GGA-PBEsol predicts that Cd2BaCs2Se4 (space group C2/m, monoclinic) (+1.2% uniaxial strain along [100]) has a lowest optical phonon at the zone centre (negative if imaginary) of 34.29 cm⁻¹, a mean electronic relative permittivity of 5.191 and a long-wavelength refractive index (mean over directions) of 2.279.

PET-OMAD-S+D3(BJ) (machine-learned potential) gives HRhS2 (space group Pmn21, orthorhombic) (-2% biaxial strain in the (010) plane) a lowest optical phonon at the zone centre (negative if imaginary) of 80.58 cm⁻¹.